First-principles data

A substitutional Rh impurity at the Zn site in B4 zinc(II) oxide (charge +2, spin 1/2, about Cs symmetry, nucleus: O with 1 Rh at 1.93 Å and 3 Zn at 2.00 to 2.09 Å, 1.93 Å from the atom with the most spin, mean of 2 alike) was studied in r2SCAN on HSE06 geometries, where its quadrupole coupling eQVzz/h of ¹⁷O equals 4.89 MHz and its net spin on the atom (in its Voronoi cell) equals 0.127 electrons. Zn on Ge's site in rutile GeO2 in P42/mnm (charge 0, spin 1, about Cs symmetry, nucleus: O with 2 Ge at 1.87 to 1.91 Å and 1 Zn at 1.97 Å, 3.07 Å from the atom with the most spin) was studied in r2SCAN on HSE06 geometries, where its quadrupole coupling eQVzz/h of ¹⁷O equals 8.09 MHz and its net spin on the atom (in its Voronoi cell) equals 0.247 electrons. Within r2SCAN on HSE06 geometries, the Ga-Mg pair (Ga_Al–Mg_Al) in alpha-aluminium oxide in R-3c, #167 (charge +1, spin 1, about C1 symmetry, nucleus: O with 4 Al at 1.88 to 2.05 Å, 7.2 Å from the atom with the most spin) (remark: the sign means little, as η is near 1) is found to have a quadrupole coupling eQVzz/h of ¹⁷O of -1.44 MHz. Within r2SCAN on HSE06 geometries, the F-F pair (F_O–F_O) in hafnium zirconate in Pc, #7 (polar orthorhombic phase, Hf and Zr in alternate (001) planes, charge -1, spin 1/2, on the O site with 1 Hf and 2 Zr at a mean 2.11 Å and the O site with 1 Hf and 2 Zr at a mean 2.11 Å, about C1 symmetry, nucleus: O with 2 Hf at 2.04 to 2.07 Å and 2 Zr at 2.18 to 2.83 Å, 2.18 Å from the atom with the most spin) (remark: this charge is never the stable one) is found to have a quadrupole coupling eQVzz/h of ¹⁷O of 1.57 MHz and a net spin on the atom (in its Voronoi cell) of 0.071 electrons.